HSE06 hybrid DFT predicts that O interstitial near the amorphous HfO2/amorphous In3GaZn2O8 interface (inside the amorphous HfO2 film, 5.1 Å off interface 1, +2 state bonded to 3 hafnium and 1 oxygen, -2 state bonded to 3 hafnium) (remark: one site in one model; includes a wider rearrangement of the stack; the defect moves or rebonds away from this site; this method missed its lab check) has an effective correlation energy U (negative for negative-U behavior), charge state -1 of -0.47 eV.

ωB97M-V/SMD//B3LYP-D4 gives the aqueous cleavage of the Hf-N bond of Hf(NH2)3-NHHf(NH2)3 (a cluster model of a nitrogen-rich nitride of Hf) by HF2⁻ (3 additional explicit waters, etchant concentration 1 mol/L, via initial coordination of the entering group to the metal) (remark: this method missed its lab check; includes the metal's uptake of water; the metal may hold too few waters; forms with a further bridge, which can be much lower, were left out) an E_el(TS2, H transfer) − E_el(separated reactants) of -500.6 kJ/mol and an electronic energy of transition state 3, where the hafnium–fluorine bond forms, relative to infinitely separated reactants of -498.2 kJ/mol.

r2SCAN molecular dynamics gives the recoil ejection of HfF from the surface of rearranged form of amorphous HfO2 with F, then modified (O replaced by 2 F: 3.3 per nm²) (single trajectory, 15.9 eV kick to the whole HfF group along the outward normal (6 Hf-F surface bonds, Hf 1.82 Å below the topmost atom), 1.19 nm² cell at 0 K, fragment taken as the kicked atoms with the ligands they carried, less any lost on the way) (remark: may be off, as the trajectory didn't conserve energy well; a learned potential made the glass) a largest surface-ward force on the departing fragment of 8.06 eV/Å and a height gained by the departing fragment at the maximum pull-back force of 1.34 angstrom.

r2SCAN+rVV10 gives a shorted capacitor of polar (Pca21) Hf0.5Zr0.5O2 (111) between Ru(0001) electrodes (6 cation planes thick, ordered alloy, hcp Ru strained to fit the film, abrupt single-domain model, polarization counted from cubic fluorite, with Ta in place of the metal of the electrode's first plane at its top interface, polarized toward the top interface, planes counted from the interface that the polarization points away from) (remark: not checked against measurements; the film became distorted at an interface) a mean net Bader charge on the cations of cation layer 1 of 2.56 e, a mean net Bader charge on the cations of cation layer 2 of 2.67 e, a mean net Bader charge on the cations of cation layer 3 of 2.67 e, a mean net Bader charge on the cations of cation layer 4 of 2.67 e, a mean net Bader charge on the cations of cation layer 5 of 2.67 e and a mean net Bader charge on the cations of cation layer 6 of 2.35 e.

harmonic transition-state theory on RPBE//rev-vdW-DF2 gives CH3CH2I* dissociation to C2H5* + I* on (CH3)3CN/Mo(110) with 2.9 (CH3)3CN species/nm² (A = 1.75 nm²) (remark: any barrier to entering the layer is left out) a log10 of the probability of reaction per impinging gas molecule at 300 °C, provided the layer does not block it of -13.0.

DD-PBE0 on HSE06 geometries predicts that the Tc_{Al} defect in w-aluminum nitride (charge +2, spin 1, about C3v symmetry, nucleus: N with 4 Al at 1.88 to 1.96 Å, 2.92 Å from the atom with the most spin) has an a_iso(¹⁴N) of -0.56 MHz, a dipolar hyperfine coupling T of ¹⁴N (A∥ = A_iso + 2T) of 0.10 MHz, a C_Q(¹⁴N) of 0.57 MHz and a spin-up minus spin-down electron count in the atom's Voronoi cell of -0.005 electrons.

LAK on r2SCAN geometries predicts that an O atom (bonded to 3 In and 1 Zn; 3.06 Å from the defect) at interstitial H (charge +1; as a hydroxyl; nearest metals Ga at 2.5 Å, In at 2.7 Å, Ga at 2.9 Å, In at 3.1 Å and Zn at 3.1 Å) in amorphous InGaZnO4 (cooled at 3 K/ps) (remark: such values missed their lab check; a learned potential made the glass) has an oxygen-17 quadrupolar coupling C_Q of -2.22 MHz.

PBEsol on HSE06 geometries gives the Zr_{Y} defect in cubic yttrium oxide (charge 0, spin 1/2, on the Y site with 6 O at a mean 2.28 Å, about C3 symmetry, nucleus: Zr with 6 O at 2.17 to 2.25 Å, part of the defect and with the most spin) (remark: hardly checked against measurements for such a metal; much of the isotropic part may be the PAW potential's error; the isotropic part is numerically unsure by about 3 MHz; the orbital term is left out, and may be large; the isotropic part lacks core polarization) an isotropic hyperfine parameter a for zirconium-91 of -72.8 MHz.

HSE06 ΔSCF on r2SCAN+rVV10 geometries predicts that a surface Zr atom (bonded to 6 O and H; 1.4 Å below the adsorbate-free surface's top heavy atom) beside intact adsorbed SiHMe3 on clean monoclinic ZrO2(-111) surface (coverage 0.75 × 10¹⁴ cm⁻²) (remark: its lab check passed, but had no case like this; its calibration, in a metal, may not carry over; at best metastable, as a reacted form is lower; less sure for a transition metal in a compound) has a Zr 3d5/2 BE (vs. E_vac of the adsorbate-free surface, one-point calibration to experiment) of 186.77 eV.

HISS predicts that the (v_{Si}–F_{i}) defect complex in 4H-silicon carbide (Si(h) site, total magnetization 0 μ_B (q = +1) and 1 μ_B (q = 0)) (remark: the same atoms are lower as another defect; the spin is unsure; this method missed its lab check) has an ε(+/0) − E_v of 0.37 eV and an E_c − ε(+/0) of 3.31 eV.

HSE06 (partly with r2SCAN force constants) + T-matrix and Boltzmann transport predicts that the W_{C} defect in diamond (carbon) (q = +2, W relaxed off-site, no electron–phonon scattering, defect density 1e20 cm⁻³) (remark: the same calculation in r2SCAN missed its lab check on dopants that give free carriers; from a small supercell, whose images affect the defect strongly) has a LTC at 300 K with the defect modelled solely by its mass difference ΔM of 524 W/m·K and a κ_lat at 300 K with the defect modeled as a pure force-constant perturbation of 853 W/m·K.

DD-PBE0 on r2SCAN geometries gives an extra Y atom in organosilicate glass (SiCOH) with one methyl group to each Si (charge q = +1, E_F − E_VBM = E_g/2, mean of the per-cell minimum-energy sites) (remark: not checked against measurements; the glass is a bond-switching model) a solution energy relative to an isolated Y atom of -4.87 eV.

r2SCAN meta-GGA gives an O atom (bonded to 2 In and 2 Zn; 3.37 Å from the defect) at interstitial H (charge +1; as a hydroxyl; nearest metals Zn at 2.5 Å, In at 2.6 Å, Zn at 2.7 Å, Ga at 2.9 Å and Zn at 2.9 Å) in amorphous indium gallium zinc oxide with an atomic ratio of In:Ga:Zn = 2:1:1 (remark: such values missed their lab check; a learned potential made the glass; includes a lasting rearrangement of the glass) an oxygen-17 quadrupolar coupling C_Q of -1.97 MHz and an EFG asymmetry parameter η of 0.84.

transition-state theory on rev-vdW-DF2 on r2SCAN+rVV10 geometries gives one NO molecule in a-SiO2 (normal density, bond-switching model) (remark: not checked against measurements; the glass is a bond-switching model; the search can miss sites where the gas takes an electron or reacts; uncertain by an order of magnitude or more; a real film may be far more permeable; in some cells one of the path's saddles is unconfirmed, so the barrier may be too low) a lg P at 25 °C (permeability P in mol/(m·s·Pa), dilute permeant, median over 5 cells) of -25.4, a lg P at 200 °C (permeability P in mol/(m·s·Pa), dilute permeant, median over 5 cells) of -21.8, a lg P at 400 °C (permeability P in mol/(m·s·Pa), dilute permeant, median over 5 cells) of -19.8 and a lg P at 900 °C (permeability P in mol/(m·s·Pa), dilute permeant, median over 5 cells) of -17.8.

r2SCAN meta-GGA predicts that the (N_{O}–v_{O}) defect complex in argutite (germanium dioxide) (charge +1, nearly C2v symmetry, local vibrational mode: the only one) (remark: its lab check passed, but had no case like this) has a wave number within the harmonic approximation of 938 1/cm and a harmonic wavenumber after ¹⁴N → ¹⁵N isotopic substitution at the defect N atom of 911 1/cm.

LAK on r2SCAN geometries gives an O atom (bonded to 2 Ga and 1 Zn at 1.82 to 2.02 Å) in amorphous In-Ga-Zn oxide (In:Ga:Zn = 1:4:1) (defect-free, quenched sample 6) (remark: such values missed their lab check; a learned potential made the glass) an oxygen-17 quadrupolar coupling C_Q of 4.55 MHz.

PBEsol on r2SCAN+rVV10 geometries predicts that a shorted capacitor of wurtzite Al0.75Y0.25N (0001) between W(110) electrodes (8 cation planes thick, ordered alloy with zigzag chains of the rarer cation, bcc W strained to fit the film, single domain) (remark: the same calculation in HSE06 missed its lab check; the electrode is strained by up to 5.4%; an interface reacted) has a Schottky barrier for electrons Φ_Bn (P away from the contact) of 0.48 eV, an electron Schottky barrier height with polarization pointing toward the interface of 1.26 eV, a depth of the valence-band maximum below the electrode Fermi level (P away from the interface) of 2.25 eV and a hole barrier height for polarization directed toward the interface of 1.47 eV.

PBEsol on HSE06 geometries gives the (Ga_{Hf}–Y_{Zr}) defect complex in HZO (Pc) (polar orthorhombic phase, Hf and Zr in alternate (001) planes, charge -1, spin 1/2, about C1 symmetry, nucleus: Hf with 7 O at 2.03 to 2.29 Å, 2.29 Å from the atom with the most spin) (remark: this charge is never the stable one) a spin-up minus spin-down electron count in the atom's Voronoi cell of -0.010 electrons.

DFT-LDA gives polar orthorhombic (Pca21) HfO2 with Gd on 6.25% of the cation sites and compensating vacancies on 1.56% of the O sites ((001) film at -3% biaxial strain, one quasi-random Hf30Gd2O63 cell, uniform polarization reversal with oxygen crossing the cation planes, through Pbcm) (remark: not checked against measurements) an energy difference between the reversed and initial states at fixed dopant positions of 2.4 meV per formula unit and a c-axis spontaneous polarization, half the polarization change on switching of 67.1 μC/cm².

CCSD(T)//ωB97X-D3(BJ) gives the gas-phase dissociative ionization e⁻ + InCl3(NCMe) → InCl2(NCMe)⁺ + Cl + 2 e⁻ (NCMe: acetonitrile) (remark: not checked against measurements) a thermochemical threshold E_th(0 K) of 10.67 eV.

LAK on r2SCAN geometries predicts that an O atom (bonded to 2 In and 2 Zn; 2.71 Å from the defect) at an O vacancy holding one H (charge +1; as H on metal; the missing O was bonded to 4 Zn; nearest metals Zn at 1.9 Å, Zn at 1.9 Å, Zn at 2.0 Å, Zn at 2.5 Å and Zn at 3.5 Å) in amorphous In-Zn mixed oxide with a molar In-to-Zn ratio of 1:2 (remark: such values missed their lab check; a learned potential made the glass) has an oxygen-17 quadrupolar coupling C_Q of 2.61 MHz.

r2SCAN+rVV10 predicts that an F atom (bonded to C) of intact adsorbed CF2 on Ru(0001), with a quarter layer of O in hcp hollows (2×2) (coverage 0.99 per nm²) (remark: at best metastable, as a reacted form is lower) has an internuclear distance of the fluorine-carbon bond of 1.33 angstrom and a height above the topmost non-hydrogen atom of the adsorbate-free surface of 1.6 angstrom.

DD-r2SCAN gives the (Li_{Ga}–F_{i}) defect complex in wurtzite gallium nitride (P6_3mc) (spin state with total moment 1 μB for defect charge 0 and 0 μB for defect charge -1) (remark: the same atoms are lower as another defect) a mass-weighted lattice relaxation ΔQ between the 0 and -1 charge states of 2.04 amu^½ Å and a maximum atomic displacement between charge states 0 and -1 of 0.22 angstrom.

LAK on r2SCAN geometries gives an O atom (bonded to 3 Ga at 1.86 to 1.94 Å) in amorphous In-Ga mixed oxide with a molar In-to-Ga ratio of 1:2 (defect-free, melt-quenched sample 6) (remark: such values missed their lab check; a learned potential made the glass) an oxygen-17 quadrupolar coupling C_Q of 5.58 MHz.

ωB97M-V/C-PCM//B3LYP-D4 predicts that the aqueous cleavage of the Si-H bond of Si(OH)3-H by HF2⁻ with NH4⁺ (3 further explicit waters, etchant at 1 mol/L, its parts already together, associative path) (remark: this method missed its lab check) has an activation free energy at 25 °C (largest rise from the reactants or any earlier minimum) of 60.9 kJ/mol and a per-bond log10 TST rate (rate in s⁻¹) for 1 M preassociated etchant at T = 25 °C of 2.1.

harmonic transition-state theory on r2SCAN+rVV10//rev-vdW-DF2 gives (CH3)2NNH2* → CH3N(CH2)NH2* + H* on Ir(111) with 2.5 nm⁻² of preadsorbed N,N'-dimethylacetamidinate (1.61 nm² cell, Me-amd: N,N'-dimethylacetamidinate) (remark: the same calculation in rev-vdW-DF2 missed its lab check on clean surfaces' barriers; may be too fast, as any rise to the separated fragments isn't counted) a decadic logarithm of the forward rate coefficient in s⁻¹ at 200 °C of 6.2, a decadic logarithm of the forward rate coefficient in s⁻¹ at 300 °C of 7.3 and a decadic logarithm of the forward rate coefficient in s⁻¹ at 400 °C of 8.1.

LAK on r2SCAN geometries predicts that molybdenum-doped P6₃mc ZnO with 1.39% substitution on the zinc sublattice (5.9×10²⁰ dopant atoms/cm³) (neutral dopant in a 3m configuration, repeated periodically, cell clamped at the dopant-free r2SCAN lattice, SO coupling ignored) (remark: the same calculation in HSE06 missed its lab check) has an electron optical mass of 0.480 m_e and an unscreened free-carrier plasma energy of 1.84 eV.

r2SCAN meta-GGA predicts that Ga-site Au at the As core of the vacancy-type Frank partial dislocation in cubic gallium arsenide (F-43m) (b = 1/3⟨111⟩, line direction ⟨110⟩, stacking fault on (111), lowest-energy core structure found, one defect per 16.0 Å of dislocation line) (remark: not checked against measurements) has a +1/0 charge-state transition energy at the dislocation core, referenced to the bulk valence band edge of 0.15 eV, an ε(+1/0) − E_VBM in the bulk of 0.02 eV, an ε(0/-1) − E_VBM in the bulk of 0.27 eV and an ε(-1/-2) − E_VBM in the bulk of 0.57 eV.

r2SCAN meta-GGA gives vacancy-mediated migration of Al in hexagonal tantalum nitride (P-62m) (on the Ta sublattice, in a pair with one Ta vacancy) (remark: this method missed its lab check; may not be converged with the cell's size) a diffusion activation energy at constant vacancy concentration of 4.05 eV.

HSE06 hybrid DFT gives a normal Hf-O bond at the orthorhombic HfO2(100)/amorphous SiO2 interface (0.6 Å into the orthorhombic HfO2 from interface 1, total charge 0, reaction: Hf-O + H2O → Hf-OH + H-O) (remark: one path at one site in one model; a route with other bond changes is lower; not checked against measurements) a forward activation energy of 0.99 eV and a backward barrier of 0.83 eV.

r2SCAN on r2SCAN+rVV10 geometries gives the reaction La-O + HCl → La-Cl + H-O of one molecule with one La-O bond in La2Hf2O7 (amorphous) (single typical site, bond length 2.55 Å, first shell of target La: 8 O, of leaving O: 1 Hf and 3 La, angles to the bond at O: 101°, 111°, 115°) (remark: the same calculation in r2SCAN+rVV10 missed its lab check on reaction energies; a learned potential made the glass; other bonds change too; the search is unsure in glasses with a metal; the molecule falls apart with no barrier; the attacked bond doesn't fully break; includes a lasting rearrangement of the glass) a reaction energy ΔE referenced to the isolated molecule and the bare glass, negative if favorable of 0.10 eV.

r2SCAN meta-GGA gives the (v_{Ge}–O_{i}) defect complex in zinc-blende SiGe (an ordered alloy, charge 0, C2v symmetry, local vibrational mode: the 3rd highest of 5, mostly of atoms other than the defect's O) a mode KE fraction on one Si at 1.69 Å from defect O (higher of 2 values) of 0.40, a fraction of the mode's kinetic energy on a Si atom 1.69 Å from the defect's O atom (smaller fraction of 2 such atoms) of 0.24, a mode kinetic energy fraction on the top contributor of 4 nearby Ge atoms of 0.04, a normalized kinetic energy distribution (KED) weight of the Ge atom contributing 2nd most to the mode out of 4 nearby of 0.04, a proportion of the vibrational mode's kinetic energy localised on the oxygen of the defect of 0.03 and a normalised kinetic energy distribution (KED) weight of the Ge atom contributing 3rd most to the mode out of 4 nearby of 0.03.